ordered PtSe0.25S0.75 (I-42m, No. 121)
functional: PBEsol
shear modulus (Hill average): 30.26 GPa
Young's modulus (Hill average): 84.70 GPa
highest zone-centre vibration of the computed cell: 445.0 cm⁻¹
Poisson's ratio (Hill average): 0.400

Rb2TiBr4I2 (C2/m)
functional: PET-OMat-S (machine-learned potential)
shear modulus (Hill average): 2.26 GPa
Young's modulus (Hill average): 6.09 GPa
Poisson's ratio (Hill average): 0.345
longitudinal speed of sound in a polycrystal: 1.596 km/s
transverse speed of sound in a polycrystal: 0.775 km/s
elastic Debye temperature: 76.59 K

NaAgS (sodium silver sulfide) (P63/mmc, No. 194)
functional: PET-OMAD-S (machine-learned potential)
shear modulus (Hill average): 14.41 GPa
Young's modulus (Hill average): 38.53 GPa
elastic constant C11: 100.7 GPa
elastic constant C12: 73.92 GPa
elastic constant C13: 19.56 GPa
elastic constant C33: 29.20 GPa

ordered CdSiP0.5Sb1.5 (C2, No. 5)
functional: MACE-MPA-0 (machine-learned potential)
shear modulus (Hill average): 15.21 GPa
Young's modulus (Hill average): 41.00 GPa
highest zone-centre vibration of the computed cell: 350.7 cm⁻¹
Poisson's ratio (Hill average): 0.348
longitudinal speed of sound in a polycrystal: 3.632 km/s
transverse speed of sound in a polycrystal: 1.753 km/s

w-BN
functional: PET-OMAD-S (machine-learned potential)
shear modulus (Hill average): 360.9 GPa
Young's modulus (Hill average): 814.5 GPa
elastic constant C11: 881.0 GPa
elastic constant C12: 164.2 GPa
elastic constant C13: 47.62 GPa
elastic constant C33: 1008 GPa
measured: BN (cubic, F-43m): shear modulus = 405 GPa (polycrystal, 298 K, binderless sintered, grain size 2-12 um); BN (α, P63/mmc): Young's modulus = 84.83 GPa (ceramic, 298 K, hot-pressed, parallel to pressing direction)

Br3ClNaOV (P1, No. 1)
functional: rVV10
shear modulus (Hill average): 11.16 GPa
Young's modulus (Hill average): 27.10 GPa
Poisson's ratio (Hill average): 0.214
longitudinal speed of sound in a polycrystal: 2.906 km/s
transverse speed of sound in a polycrystal: 1.753 km/s

HfTi2MoN4 (hafnium titanium molybdenum nitride) (P3m1, No. 156)
functional: MACE-MPA-0 (machine-learned potential)
shear modulus (Hill average): 153.7 GPa
Young's modulus (Hill average): 387.7 GPa
elastic constant C11: 516.5 GPa
elastic constant C12: 163.3 GPa
elastic constant C13: 155.2 GPa
elastic constant C33: 457.9 GPa

GeNaP (R3m, No. 160)
functional: PET-OMat-S (machine-learned potential)
shear modulus (Hill average): 24.64 GPa
Young's modulus (Hill average): 60.74 GPa
elastic constant C11: 96.21 GPa
elastic constant C12: 17.60 GPa
elastic constant C13: 15.77 GPa
elastic constant C33: 58.84 GPa

ordered Na0.5Cs0.5SrCl3 (R3, No. 146)
functional: PET-OMAD-S (machine-learned potential)
shear modulus (Hill average): 7.30 GPa
Young's modulus (Hill average): 19.60 GPa
elastic constant C11: 30.73 GPa
elastic constant C12: 16.29 GPa
elastic constant C13: 16.64 GPa
elastic constant C33: 26.25 GPa

Mg4Rh3Ir (R-3m)
functional: PET-OMat-S (machine-learned potential)
shear modulus (Hill average): 58.13 GPa
Young's modulus (Hill average): 150.0 GPa
elastic constant C11: 209.9 GPa
elastic constant C12: 81.10 GPa
elastic constant C13: 66.77 GPa
elastic constant C33: 223.7 GPa

Zn2GaAl2 (I4/mmm)
functional: PET-MAD-S 1.6 (machine-learned potential)
shear modulus (Hill average): 9.15 GPa
Young's modulus (Hill average): 26.23 GPa
elastic constant C11: 80.89 GPa
elastic constant C12: 75.20 GPa
elastic constant C13: 35.90 GPa
elastic constant C33: 136.0 GPa

InAl3P2Sb2 (P-4m2)
functional: PET-OMat-S (machine-learned potential)
shear modulus (Hill average): 31.97 GPa
Young's modulus (Hill average): 80.98 GPa
elastic constant C11: 108.0 GPa
elastic constant C12: 23.90 GPa
elastic constant C13: 43.06 GPa
elastic constant C33: 84.19 GPa

Mg2PbS2Se2Sn (Cm, No. 8)
functional: PET-OMAD-S+D3(BJ) (machine-learned potential)
shear modulus (Hill average): 31.70 GPa
Young's modulus (Hill average): 81.54 GPa
highest zone-centre vibration of the computed cell: 265.4 cm⁻¹
energy of mixing from MgPbSSe and MgSnSSe in the C2/m structure: -0.316 meV/atom
Poisson's ratio (Hill average): 0.286
longitudinal speed of sound in a polycrystal: 4.290 km/s

BaBiAs (barium bismuth arsenide) (P21/m, No. 11)
functional: SevenNet-0 (machine-learned potential)
remark: doubtful
shear modulus (Hill average): 11.55 GPa
Young's modulus (Hill average): 30.89 GPa
Poisson's ratio (Hill average): 0.338
longitudinal speed of sound in a polycrystal: 2.634 km/s
transverse speed of sound in a polycrystal: 1.304 km/s
elastic Debye temperature: 134.1 K

Ag-Zr-Al compound AgZr2Al (P4/mmm, No. 123)
functional: PET-OMAD-S (machine-learned potential)
shear modulus (Hill average): 45.28 GPa
Young's modulus (Hill average): 118.2 GPa
elastic constant C11: 134.2 GPa
elastic constant C12: 83.36 GPa
elastic constant C13: 82.98 GPa
elastic constant C33: 145.6 GPa

Ta2V3C2N3 (P-6m2)
functional: MACE-MPA-0 (machine-learned potential)
shear modulus (Hill average): 94.44 GPa
Young's modulus (Hill average): 253.6 GPa
elastic constant C11: 446.6 GPa
elastic constant C12: 196.6 GPa
elastic constant C13: 155.8 GPa
elastic constant C33: 512.5 GPa